Computed values

Compound & Symmetry & Functional & Formation energy [eV per atom] \\
\hline
Ca4PdCu3 & Pmm2 & LDA & -0.28 \\
cobalt nickel silicide CoNi3Si4 & Pm, no. 6 & r²SCAN & -0.47 \\
Al-Sn compound Al31Sn & Pm-3m, no. 221 & r²SCAN & 0.03 \\
Te2O3F2 & P-1 & r2SCAN+rVV10 & -1.57 \\